Computed values

Crystal & Space group & Method & Theoretical bandgap energy [eV] \\
\hline
CsKAu$_2$ & #225 & r2SCAN & 0.71 \\